Task: estimate the PET-OMat, anharmonic (SCPH), static frequency at 300 K, on a structure that the potential relaxed and DFT didn't result for PrAgBr$_4$ (P-6, No. 174) (temperature: 300).
Answer: lowest static optical phonon frequency at Γ (SCPH, ML potential, 300 K) 10 cm^-1

Q: What does DFT (r2SCAN) give for tetragonal cesium perrhenate (I4$_1$/amd, No. 141)?
A: The ρ$_{calc}$ is 4.94 g/cc, the energy relative to the most stable decomposition products is 10 meV per atom and the E$_{coh}$ per atom is 5.31 eV per atom.
Experiment gives CsReO4 (orthorhombic H0_4, Pnma) a density of 4.99 g/cm³.

Q: What does DFT (r2SCAN) give for layered RhLiO$_2$?
A: The ρ$_{calc}$ is 6.23 g/cc.

Task: estimate the DFT (r2SCAN) result for RuMgLu$_2$ (P4/mmm, No. 123).
Answer: magnetic moment 0.0 Bohr magnetons per atom

Task: estimate the linear response in PBEsol result for NbTiC$_2$ (P6$_3$/mmc, No. 194).
Answer: λ$_e$-ph 0.97

Task: estimate the r2SCAN+U result for Mo$_3$InLiO$_8$ (P3m1, No. 156).
Answer: ρ$_{calc}$ 6.23 g/cc and energy relative to the most stable decomposition products 72 meV per atom

Q: What does a learned potential, at 300 K with vibrations, on a structure that the potential relaxed and DFT didn't give for Pd$_8$Lu$_3$Li$_5$ (Pm-3m, No. 221)?
A: The volume at room temperature from a machine-learned potential including vibrational effects is 16.00 Å³/atom.

Q: What does DFT (r2SCAN) give for Hf$_2$CeO$_6$ (Pca2$_1$, No. 29)?
A: The static ε$_r$ is 30.

Task: estimate the DFT-PBE result for Be$_2$ScP$_2$ (P-3m1, No. 164).
Answer: volume 14 Å³/atom

Task: estimate the DFT (r2SCAN) result for CdPd$_3$Sr$_3$As$_4$ (Pmmm, No. 47).
Answer: formation energy from the elements -0.9 eV per atom

Q: What does DD-r2SCANH with spin-orbit coupling give for NbTaBi$_2$O$_8$ (C2, No. 5)?
A: The E$_g$^dir − E$_g$ (DD-r2SCANH) is 0.08 eV.

Q: What does G₀W₀@r2SCAN (with r2SCAN's spin-orbit coupling added) give for KBa2SbO (P4/mmm)?
A: The calculated lowest direct G₀W₀ quasiparticle gap including SOC is 1.05 eV and the calculated E$_g$,dir − E$_g$ (G0W0+SOC) is 0.00 eV.

Q: What does an independent-particle absorption spectrum (r2SCAN+rVV10, shifted to HSE06's gap) give for HgK$_4$P$_2$ (R-3m, No. 166) (remark: by direct transitions alone, 0.59 eV above the indirect gap)?
A: The E(α = 1 μm⁻¹) is 2.28 eV.

Q: What does r2SCAN+rVV10 give for CsSnVO4 (P63mc)?
A: The ρ$_{calc}$ is 3.94 g/cc and the E$_{coh}$ per atom is 5.17 eV per atom.

Q: What does DFT (r2SCAN) give for Ca3Al2Ge2 (Immm)?
A: The Drude plasma frequency calculated with r2SCAN is 2.62 eV, the ρ(300 K) for 8 nm × 8 nm wire from r2SCAN is 51.5 uOhm cm, the phonon contribution to the resistivity at 77 K (Ziman formula, r2SCAN meta-GGA) is 7.38 uOhm cm, the phonon-limited TCR at room temperature is 0.37 % per K, the Drude momentum relaxation time at room temperature calculated with r²SCAN is 14.6 fs and the ρ$_{max}$/ρ$_{min}$ over crystal directions in r2SCAN is 11.61.

Task: estimate the PBEsol, from the optical spectrum result for InPd$_2$Dy (Fm-3m, No. 225) (wavelength: 633, thickness: 10).
Answer: intraband plasma energy ħω_p 5.79 eV

Q: What does DFT (r2SCAN) give for Al$_{20}$V$_2$Th (Fd-3m, No. 227)?
A: The magnetic moment is 0.0 Bohr magnetons per atom.

Q: What does hybrid DFT (HSE06) give for Sc$_3$IF$_8$ (I4mm, No. 107)?
A: The calculated E$_{gap}$ is 2.8 eV.

Q: What does r2SCAN+D4 give for WMoO6 (P4mm)?
A: The volume is 14 Å³/atom.

Q: What does r2SCAN+D4 give for PtHfSe2S2 (R-3m)?
A: The volume is 23 Å³/atom.

Q: What does DFT (r2SCAN) give for CsCl-type HgCa (Pm-3m, No. 221)?
A: The integrated solar absorptance A$_{sol}$ of an optically flat surface is 25 %, the localized surface plasmon resonance quality factor −ε$_1$/ε$_2$ at 555 nm is 1.65, the reflectance at 555 nm is 75 %, the luminous transmittance in daylight (10 nm film) is 54 % and the reflectance difference between polarizations at 555 nm is 0 points.

Task: estimate the linear response in PBEsol result for HgPt$_2$Mg$_3$ (P4/mmm, No. 123).
Answer: λ$_e$-ph 0.25

Task: estimate the r2SCAN+rVV10 result for Pb$_2$SeI$_2$ (P-3m1, No. 164).
Answer: magnetic moment 0.0 Bohr magnetons per atom

Task: estimate the r2SCAN+rVV10 result for TaTl$_2$NaTe$_4$ (I-42m, No. 121) (remark: without LO-TO splitting).
Answer: top zone-centre optical mode 217 cm^-1